r2SCAN+rVV10 shifted to the HSE06 gap gives monoclinic C11H13NO (P2_1) a refractive index at 589 nm (along b) of 1.65, a refractive index at 589 nm (at 26° from c) of 1.76 and a refractive index at 589 nm (at 43° from a) of 1.88.
r2SCAN shifted to the HSE06 gap predicts that BaCaSi (Pnma) has a refractive index at 589 nm (along a) of 4.15, a refractive index at 589 nm (along b) of 3.39 and a refractive index at 589 nm (along c) of 3.80.
r2SCAN shifted to the HSE06 gap gives monoclinic sodium cerium plutonium sulfide Na3CePu2S6 (C2/m) a refractive index at 589 nm (nearly perpendicular to the ab plane) of 2.07, a refractive index at 589 nm (at 4° from a) of 2.33 and a refractive index at 589 nm (along b) of 2.37.
r2SCAN shifted to the HSE06 gap predicts that monoclinic rubidium oxide RbO3 (P2_1/c) has a refractive index at 589 nm (at 5° from a) of 1.47, a refractive index at 589 nm (along b) of 1.57 and a refractive index at 589 nm (nearly perpendicular to the ab plane) of 1.80.
r2SCAN+rVV10 shifted to the HSE06 gap gives K2PbZrS4 (P2/m) a refractive index at 589 nm (nearly perpendicular to the ab plane) of 2.46, a refractive index at 589 nm (along b) of 3.15 and a refractive index at 589 nm (at 3° from a) of 3.38.
r2SCAN+U+rVV10 shifted to the HSE06 gap gives trigonal potassium thallium nickel chloride KTlNiCl6 (P-31c) a refractive index at 589 nm (across c) of 1.90 and a refractive index at 589 nm (along c) of 1.83.
r2SCAN shifted to the HSE06 gap predicts that rhombohedral lead magnesium sulfide PbMgS2 (R-3m) has a refractive index at 589 nm (across c) of 3.05 and a refractive index at 589 nm (along c) of 3.42.
r2SCAN shifted to the HSE06 gap predicts that tetragonal ZnSeO4 (I-4) has a refractive index at 589 nm (across c) of 1.64 and a refractive index at 589 nm (along c) of 1.62.
r2SCAN shifted to the HSE06 gap gives Ca3Y3N5 (P-1) a refractive index at 589 nm (at 42° from a) of 2.62, a refractive index at 589 nm (at 41° from c) of 2.93 and a refractive index at 589 nm (at 48° from b) of 3.12.
r2SCAN+rVV10 shifted to the HSE06 gap gives monoclinic NpK2GeSe4 (P2/m) a refractive index at 589 nm (nearly perpendicular to the ab plane) of 2.55, a refractive index at 589 nm (along b) of 2.92 and a refractive index at 589 nm (at 5° from a) of 3.38.
r2SCAN+U+rVV10 shifted to the HSE06 gap gives VCl2F2 (P2/c) a refractive index at 589 nm (at 40° from c) of 1.90, a refractive index at 589 nm (along b) of 2.20 and a refractive index at 589 nm (at 49° from a) of 2.67.
r2SCAN+rVV10 shifted to the HSE06 gap predicts that Pb2Cl3F (C2/m) has a refractive index at 589 nm (along c) of 2.03, a refractive index at 589 nm (perpendicular to the bc plane) of 2.06 and a refractive index at 589 nm (along b) of 2.06.
r2SCAN shifted to the HSE06 gap gives ZnBeSe2 (Pmn21) a refractive index at 589 nm (along a) of 2.49, a refractive index at 589 nm (along b) of 2.53 and a refractive index at 589 nm (along c) of 2.51.
r2SCAN+rVV10 shifted to the HSE06 gap gives NaICl3 (C2/m) a refractive index at 589 nm (at 25° from a) of 1.76, a refractive index at 589 nm (along b) of 2.96 and a refractive index at 589 nm (at 23° from c) of 5.09.
r2SCAN shifted to the HSE06 gap+SOC predicts that triclinic C18H18Bi2Br6S4 (P-1) has a refractive index at 589 nm (at 48° from b) of 2.17, a refractive index at 589 nm (at 38° from c) of 2.28 and a refractive index at 589 nm (at 44° from a) of 2.73.
r2SCAN+rVV10 shifted to the HSE06 gap gives triclinic Ga2ZnTe3S (P1) a refractive index at 589 nm (at 53° from b) of 3.11, a refractive index at 589 nm (at 43° from b) of 3.33 and a refractive index at 589 nm (at 44° from c) of 3.43.
r2SCAN shifted to the HSE06 gap predicts that YBe2B4O8(BO3) (Pna21) has a refractive index at 589 nm (along a) of 1.65, a refractive index at 589 nm (along b) of 1.65 and a refractive index at 589 nm (along c) of 1.64.
r2SCAN+rVV10 shifted to the HSE06 gap gives triclinic C9H10Br3NO (P-1) a refractive index at 589 nm (at 21° from a) of 1.70, a refractive index at 589 nm (at 42° from c) of 1.82 and a refractive index at 589 nm (at 38° from b) of 1.90.
r2SCAN+U shifted to the HSE06 gap gives monoclinic rubidium strontium vanadium fluoride Rb2SrV3F12 (C2/m) a refractive index at 589 nm (at 52° from c) of 0.94, a refractive index at 589 nm (along b) of 1.32 and a refractive index at 589 nm (at 16° from a) of 1.52.
r2SCAN+rVV10 shifted to the HSE06 gap predicts that monoclinic barium calcium tin bromide BaCa2SnBr8 (P2/m) has a refractive index at 589 nm (nearly perpendicular to the ab plane) of 1.96, a refractive index at 589 nm (at 8° from a) of 1.97 and a refractive index at 589 nm (along b) of 1.98.
r2SCAN+rVV10 shifted to the HSE06 gap predicts that triclinic C16H11N2OP (P-1) has a refractive index at 589 nm (at 21° from a) of 1.71, a refractive index at 589 nm (at 42° from c) of 1.94 and a refractive index at 589 nm (at 48° from c) of 2.08.
r2SCAN+rVV10 shifted to the HSE06 gap gives triclinic C12H14N2O3S3 (P-1) a refractive index at 589 nm (nearly perpendicular to the bc plane) of 1.63, a refractive index at 589 nm (at 34° from b) of 1.92 and a refractive index at 589 nm (at 51° from c) of 2.12.
r2SCAN+rVV10 shifted to the HSE06 gap gives triclinic WNCl3 (P-1) a refractive index at 589 nm (at 36° from b) of 2.34, a refractive index at 589 nm (at 18° from a) of 2.41 and a refractive index at 589 nm (at 51° from c) of 2.43.
r2SCAN shifted to the HSE06 gap predicts that monoclinic cesium barium neptunium oxide Cs2Ba2NpO6 (C2/m) has a refractive index at 589 nm (nearly perpendicular to the ab plane) of 1.78, a refractive index at 589 nm (at 3° from a) of 1.83 and a refractive index at 589 nm (along b) of 1.85.
r2SCAN shifted to the HSE06 gap+SOC gives monoclinic potassium thorium neptunium nitride K3Th2NpN6 (C2/m) a refractive index at 589 nm (perpendicular to the ab plane) of 2.23, a refractive index at 589 nm (along a) of 2.92 and a refractive index at 589 nm (along b) of 2.93.
r2SCAN+rVV10 shifted to the HSE06 gap gives Rb3Sr2NpSe6 (C2/m) a refractive index at 589 nm (at 14° from a) of 2.47, a refractive index at 589 nm (at 32° from c) of 2.48 and a refractive index at 589 nm (along b) of 2.66.
r2SCAN+rVV10 shifted to the HSE06 gap gives rhombohedral rubidium neptunium selenide RbNpSe2 (R-3m) a refractive index at 589 nm (across c) of 2.97 and a refractive index at 589 nm (along c) of 2.31.
r2SCAN shifted to the HSE06 gap predicts that orthorhombic silver indium fluoride AgInF5 (Immm) has a refractive index at 589 nm (along a) of 1.71, a refractive index at 589 nm (along b) of 1.57 and a refractive index at 589 nm (along c) of 1.80.
r2SCAN+U shifted to the HSE06 gap gives triclinic lithium silver nickel fluoride Li2AgNiF6 (P1) a refractive index at 589 nm (at 52° from b) of 1.57, a refractive index at 589 nm (at 42° from a) of 1.91 and a refractive index at 589 nm (at 39° from c) of 1.92.
r2SCAN shifted to the HSE06 gap gives trigonal barium copper hydride Ba7Cu3H17 (P31c) a refractive index at 589 nm (across c) of 2.22 and a refractive index at 589 nm (along c) of 2.21.
r2SCAN+rVV10 shifted to the HSE06 gap gives tetragonal strontium mercury bromide SrHgBr4 (I4_1/a) a refractive index at 589 nm (across c) of 2.11 and a refractive index at 589 nm (along c) of 2.03.
r2SCAN shifted to the HSE06 gap gives BaTb2ZnO5 (Pnma) a refractive index at 589 nm (along a) of 2.04, a refractive index at 589 nm (along b) of 2.02 and a refractive index at 589 nm (along c) of 2.02.